First-principles data

[PBE0-D3(BJ)//ωB97X-D3(BJ)] gaseous Ti(NMe2)2(OH)⁻, singlet, anion of: bis(dimethylamido)(hydroxo)titanium (remark: a ground state's spin is unsure): singlet–triplet splitting ΔE_ST (triplet minus singlet, no ZPE) = -0.10 eV
[scalar-relativistic r2SCAN] pair of neutral Fe and Ag atoms in vacuum, lowest-energy state found, ratio of the interatomic potential to the unscreened nuclear repulsion (remark: not checked against measurements): screening function φ(0.7 Å) = 0.0226, screening function φ(0.8 Å) = 0.0151, screening function φ(0.9 Å) = 0.0104, screening function φ(1 Å) = 0.00728, screening function φ(1.1 Å) = 0.00515, screening function φ(1.2 Å) = 0.00361
[r2SCAN] antipolar orthorhombic (Pbca) ZrO2 with Sc on 6.25% of the cation sites and F on 3.12% of the anion sites, stress-free, one quasi-random Zr30Sc2O62F2 cell (remark: not checked against measurements): theoretical bandgap energy (counting any defect levels) = 4.33 eV
[r2SCAN] alpha-Al2O3, Al vacancy, charge state -3 (remark: such values missed their lab check): O 1s ΔBE (initial state, defective minus perfect crystal, 6-atom average at 1.9 Å from the defect center) = -1.19 eV, O 1s ΔBE (initial state, defective minus perfect crystal, 6-atom average at 3.7 Å from the defect center) = -2.20 eV
[HSE06] interstitial molecular O2 in amorphous indium gallium oxide (In:Ga = 1:1), at a site beside a void where it rests at charge 0 as a triplet O2 molecule, with O bonded to In at 2.43 Å, and O bonded to In at 2.42 Å, Fermi level at the conduction band minimum, against O2 gas (remark: a learned potential made the glass; not checked against measurements, and a related check on crystals missed; without dispersion; one site in one model): E^f (q = 0) = 1.89 eV, E^f (q = -1) = 0.97 eV, E^f (q = -2) = 0.81 eV
[rev-vdW-DF2] CH4* → CH3* + H* on Mo(321) precovered with 5.4 C/nm², slab area 1.11 × 10⁻¹⁴ cm² per cell (remark: the layer has a lower arrangement that the search missed; the surface itself rearranges; counts from the reactant's rearranged layer): stretched C-H bond length in the TS geometry (bond breaking) = 1.50 angstrom, ν_imag of the transition state (magnitude, slab frozen) = 1029 1/cm, total net Bader charge of the adsorbed species in the TS geometry = -0.32 e, ZPVE correction to the forward barrier height = -0.15 eV
[transition-state theory on r2SCAN+rVV10] amorphous TiO2 surface bearing 4.1 OH groups per nm², reaction O-H* + MoO2Cl2 → O-MoO2Cl* + HCl at a full inhibitor layer of trimethoxy(propyl)silane (bound by Si(nPr)(OMe)3 + H* → SiC5H13O2* + CH4O; 2.0 per nm²), 1.46 nm² slab cell, gas phase at 10 Pa (remark: not checked against measurements; from a constrained structure, not a true saddle; one patch of a glass that a learned potential made; the products lie above the transition state; with estimated vibrations): Arrhenius E_a of the reaction from the adsorbed state at 400 °C = 0.68 eV, log10 of the prefactor of the reaction from the adsorbed state in s⁻¹ at 400 °C = 13.2, log10[k(400 °C)/s⁻¹] for the adsorbed precursor state reacting = 8.1, base-10 logarithm of the reactive sticking coefficient, 400 °C = -0.4
[ωB97M-V//ωB97X-D3(BJ)] gaseous InMe2(OH), name: hydroxodimethylindium: ΔE for cation relaxation from the neutral equilibrium structure = -0.96 eV
[HSE06] Ni substituting for Mo in free-standing monolayer 2H-MoTe2 (remark: the spin is unsure; such sites, shapes and spins missed their lab check): N_↑ − N_↓ (q = +1) = 3 Bohr magnetons
[HSE06] AlN, N vacancy next to Zr substituting for Al, ground-state configuration in each charge state (remark: not checked against measurements): lowest eigenvalue of the elastic dipole tensor in charge state 0 (positive for lattice expansion) = 4.8 eV, P_2 (q = 0), elastic dipole tensor eigenvalue with P_1 ≤ P_2 ≤ P_3 (positive for expansion) = 7.6 eV, highest principal component of the elastic dipole tensor, P_max (charge state 0, positive for expansion of the host) = 12.8 eV
[LAK on r2SCAN geometries] amorphous gallium-zinc oxide (2:1 Ga:Zn), Ga atom (bonded to 4 O; 4.00 Å from the defect) at an O vacancy (charge 0; the missing O was bonded to 3 Ga; nearest metals Ga at 1.4 Å, Ga at 1.6 Å, Ga at 2.3 Å, Ga at 3.4 Å and Zn at 3.4 Å) (remark: such values missed their lab check; a learned potential made the glass): ⁷¹Ga QCC (C_Q) = -9.4 MHz
[CCSD(T)//PBE0-D3(BJ)] gas-phase reaction P(NEt2)3 + NH3 → P(NH2)(NEt2)2 + HNEt2 (remark: not checked against measurements): enthalpy of reaction at 298 K = 9.7 kJ/mol
[r2SCAN ΔSCF on r2SCAN+rVV10 geometries] clean (110) surface of tungsten, Cl atom (in ClSi; bonded to Si) of the adsorbed product of the step SiH2Cl2 → SiH2Cl* + Cl*, 0.88 nm⁻² coverage (remark: its lab check passed, but had no case like this; the product may have lower forms): Cl 2p3/2 binding energy (referenced to the Fermi level, calibrated to one measured line) = 199.42 eV
[optB88-vdW//rev-vdW-DF2] elementary step *SiCl3OC(CH3)(CHC(CH3)(O)) → *SiCl2OC(CH3)(CHC(CH3)(O)) + *Cl over Ru/Si-terminated RuSi(110) (CsCl type) (remark: the same calculation in rev-vdW-DF2 missed its lab check): TS energy vs. gas-phase reactant = -0.54 eV
[HSE06 on r2SCAN geometries] amorphous In-Ga-Zn-O (In:Ga:Zn = 1:3:6), O atom (bonded to 1 Ga and 2 Zn at 1.83 to 2.07 Å), defect-free, melt-quenched sample 4 (remark: such values missed their lab check; a learned potential made the glass): ¹⁷O C_Q = -4.23 MHz
[PBEsol] perovskite SrTiO3, (111) film at -3% biaxial strain, space group C2/m, pseudocubic axes a ≤ b ≤ c, single domain at 0 K and fixed strain (remark: the same calculation in r2SCAN+rVV10 missed its lab check; omits the quantum motion that keeps real SrTiO3 non-polar): effective dielectric constant perpendicular to the film plane over a ±1 MV/cm field range = 227, induced polarization along the film normal at E = 1 MV/cm = 20.02 μC/cm2, dielectric energy storage density under a field of 1 MV/cm perpendicular to the film = 7.51 J/cm³
[PBEsol ΔSCF on HSE06 geometries] SiO2/Si(111), Si atom (bonded to 4 O at 1.58 to 1.75 Å; 2.3 Å from the defect's centre; 2.5 Å into the amorphous SiO2 from the interface) at interstitial H (charge +1; 1.2 Å into the amorphous SiO2 from the interface) in a stack (remark: atoms' shifts narrowly missed their lab check; one small model of the interface; a lower structure may be missing; the frozen core made Si's shifts 12% too large in test molecules): Si 2p core-level shift (CLS) referenced to the same atom in the defect-free cell = 1.36 eV, initial-state Si 2p binding energy shift relative to the same atom in the defect-free structure = 1.39 eV, contribution of final-state screening to the silicon 2p XPS shift compared with the same atom without the defect = -0.03 eV
[HSE06-D3(BJ)//r2SCAN+rVV10] otherwise clean Ge(001)-2×1 under +1.5% in-plane strain, reaction Cl* + H* → HCl(g) (recombinative desorption) at the two atoms of one dimer (Ge-Cl and Ge-H), slab model with a 2.64 nm² lateral cell (remark: r2SCAN+rVV10 missed its lab check on barriers): forward activation energy = 1.61 eV, reverse barrier from the adsorbed products = 0.02 eV, overall reaction barrier, maximum energy rise from any state to a subsequent state, including product desorption = 1.91 eV
[rev-vdW-DF2] solid Ir(C6H10)(C5H5) (C6H10 has SMILES C=C(C)C(=C)C), molecular crystal, space group P21/c, 4 formula units per primitive cell, hypothetical packing copied from the Co analogue (remark: this method missed its lab check on differences between like compounds; this functional's sublimation energies depend on the pseudopotentials): sublimation energy excluding zero-point and thermal contributions = 92.5 kJ/mol, heat of sublimation at 298 K = 87.1 kJ/mol, cohesive energy of the crystal relative to unrelaxed molecules = 95.0 kJ/mol, molecular relaxation energy (gas-phase minimum minus isolated molecule at its crystal geometry) = -2.5 kJ/mol
[B2GP-PLYP-D3(BJ)//ωB97X-D3(BJ)] the gas-phase dissociation NiCp → Ni + Cp (remark: not checked against measurements): bond dissociation energy (BDE) at 0 K = 2.89 eV
[PBE0-D3(BJ)/SMD//B3LYP-D4] the aqueous reaction Si(OCH3)(OSiH3)3 + HF → SiF(OCH3)(OSiH3)2 + SiH3(OH), undissociated molecules at 1 mol/L in pure water, no explicit solvent (remark: checked against only a few measurements; the continuum hydrates HF too weakly): ΔG at 25 °C = -25.6 kJ/mol
[rev-vdW-DF2] SiCl3* + SiCl2* formation from SiCl2SiCl3* on the (210) plane of TiSi with a terminating Si layer (unit cell edges b < c < a) (remark: not checked against measurements): reaction energy with each species adsorbed separately = -0.59 eV
[binary-encounter-Bethe (BEB) theory on Hartree-Fock orbitals with an ωB97M-V threshold] gaseous IrCp(CO)(CNMe), name: carbonyl(cyclopentadienyl)(methyl isocyanide)iridium (remark: not checked against measurements; Hartree-Fock's electronic state may differ from DFT's): maximum total EI cross section = 25.5 Å², position of the maximum in the electron ionisation cross-section = 77 eV
[r2SCAN] Rh (Fm-3m, #225), substitutional Sc on the Rh site at the maximum of the generalized stacking fault energy (GSFE) curve for 1/6[11-2] slip on the (111) plane: net atomic charge of Sc from Bader analysis, site nearest the fault plane = 1.58 e, d_NN(Sc), site closest to fault plane = 2.655 angstrom, Bader charge on Sc in the bulk-like region far from the fault = 1.57 e, distance between Sc and its closest neighboring atom, far from the fault = 2.702 angstrom, V_rel (far from the fault) = 4.0 Å³